Task: estimate the r2SCAN+U result for Fe<sub>2</sub>P<sub>2</sub>O<sub>7</sub> in P2<sub>1</sub>/c.
Answer: electrons per atom (filled shells, Fe 3d) 6.2, band centre from the valence band top (filled shells, Fe 3d) -3.23 eV, electrons per atom (filled shells, P 3p) 0.9, band centre from the valence band top (filled shells, P 3p) -6.89 eV, electrons per atom (filled shells, O 2p) 4.9 and band centre from the valence band top (filled shells, O 2p) -4.73 eV